Simulation summary

| crystal | space group | functional | remark | average electron effective mass [m_0] |
|---|---|---|---|---|
| NaHSe | I4mm, #107 | DFT-LDA | - | 0.25 |
| Bi3YO4Se2 | Amm2, #38 | revTPSS | doubtful | 0.33 |
| Rb2CuAuO4 | Amm2 | r2SCAN+D3(BJ) | - | 1.61 |
| Cd3Zn2S3Se2 | R3m, #160 | OFR2 | - | 0.11 |
| Cd4Bi6O13 | Amm2 | r²SCAN | doubtful | 0.32 |
| cesium rubidium lead bromide (CsRb3Pb4Br12) | Pm, #6 | r²SCAN | - | 0.65 |
| ordered AlAs0.5Sb0.5 | R3m, #160 | vdW-DF-cx | - | 0.11 |
| AlGaHgTe2SSe | P1, #1 | optB86b-vdW | doubtful | 0.18 |
| InAl3Sb2As2 | Amm2 | HSE | - | 0.13 |
| Hf2N2AtBr | C2/c, #15 | optB86b-vdW | - | 0.43 |
| Sr4OSe3 | P4/mmm | r2SCAN+D3(BJ) | - | 0.44 |
| sodium nickel chloride (NaNiCl3) | R-3, #148 | GGA-PBEsol | doubtful | 4.87 |
| lead scandium sulfide (PbSc2S4) | R-3m, #166 | DFT-LDA | - | 2.00 |
| CuAuCdSiTe4 | I-4 | HSE | - | 0.08 |
| SrGeSSe | P4/mmm, #123 | MS0 | - | 0.18 |
| TaLuN2O | Ima2, #46 | WC | - | 0.49 |